Compound  Space group  Method  a-axis lattice constant [Å]  Lattice constant b [Å]  Lattice parameter c [Å]  Calculated density [g/cm^3]  Mean nearest-neighbour distance [Å]  Mean nearest-neighbour (NN) distance of tantalum for a coordination number of 6 [Å]  measured
KTO  Amm2  HSE06 hybrid DFT  3.988  5.640  5.640  7.018  2.158  1.994  KTaO3 (cubic perovskite, Pm-3m): density = 7.022 g/cm³ (calculated from crystal structure)